DFT results

- CrB2O4 in C2/c: r²SCAN+U Vzz(Cr) 7.23 ×10²¹ V/m², EFG asymmetry parameter η at the Cr site 0.21, Cr NQCC (absolute value) 26.2 MHz, highest pure quadrupole resonance frequency of chromium 13.2 MHz, Vzz(B) -0.63 ×10²¹ V/m², EFG asymmetry parameter η at the B site 0.80